Computed values

| compound | method | remark | result |
|---|---|---|---|
| amorphous Al44Hf24La21Y11 oxide | r2SCAN+rVV10 | a learned potential made the glass | density 5.834 g/cc; elastic modulus (E) 119 GPa; ⟨CN_cation⟩ 5.69; average bond length d_avg 2.131 Å; ΔE_form -3.55 eV atom⁻¹ |
| amorphous (TiO₂)₀.₇₇₃(Nb₂O₅)₀.₁₄₇(La₂O₃)₀.₀₈ | r2SCAN | a learned potential made the glass | static relative permittivity 27.9 |